formula & functional & remark & Hirshfeld charge on the Cu in the product [e] \\
\hline
gas-phase oxidative-addition pathway from CuCl + GeH$_{4}$ to CuH(GeH$_{3}$)Cl & ωB97X-D3(BJ) & a species has a lower, rearranged form; a species is a high-lying triplet, not what would really form & 0.38 \\